{"formula": "DyAl", "sg": "Pm-3m", "case": "(110) surface", "xc": "r2SCAN", "work function [eV]": 3.39}
{"formula": "VO", "sg": "Pmmn", "case": "(010) surface, on: cation", "xc": "r²SCAN+U", "E_ads(H) on a metal or metalloid ion [eV]": 0.04, "adsorption energy for OH bound to a cationic metal or metalloid centre [eV]": -1.13, "H adsorption energy relative to OH on a metal or metalloid ion [eV]": 1.17}